[HSE06-D3(BJ)//r²SCAN+rVV10 with a CCSD(T) cluster correction] α-cristobalite SiO2(101) at a hydroxyl coverage of 4.9 nm⁻² (one OH per silanol Si), reaction OH* + AcOH → OAc* + H2O (surface group's replacement), 1.63 nm² surface cell (remark: not checked against measurements): transition-state energy above the adsorbed reactants = 1.25 eV, ETS relative to the separated reactants = 0.31 eV, ΔE‡_rev (adsorbed products → TS) = 0.84 eV